First-principles data

Task: estimate the r2SCAN result for SnZrHf2 in Cmcm.
Answer: elastic stiffness constant C11 152 GPa, elastic stiffness constant C12 64.1 GPa, elastic stiffness constant C13 90.8 GPa, elastic stiffness constant C22 234 GPa, elastic stiffness constant C23 64.4 GPa and elastic stiffness constant C33 149 GPa

Q: What does r²SCAN shifted to the HSE06 gap+SOC give for La2PbCl8 in C2/m?
A: The photon energy at which the direct absorption coefficient reaches 1 μm⁻¹ is 4.32 eV, the calculated blueshift of the absorption onset from the bandgap is 0.35 eV, the photon energy at which the direct absorption coefficient reaches 10 μm⁻¹ is 4.51 eV, the α_direct at λ = 589 nm is 0.00 per μm and the ideal PCE at 0.5 μm absorber thickness (direct transitions only) is 0.0 %.